DFT results

[r2SCAN] AgBiOF2 (Cmcm): hole mass (along c) = 1.5 m_e, hole mass (along a) = 1.9 m_e
[r2SCAN] NaB3O3(OH)4 (C2/c): elastic constant (C11) = 95.7 GPa, elastic constant (C12) = 27.3 GPa, elastic constant (C13) = 9.7 GPa, elastic constant (C22) = 101 GPa, elastic constant (C23) = 20.3 GPa, elastic constant (C33) = 44.4 GPa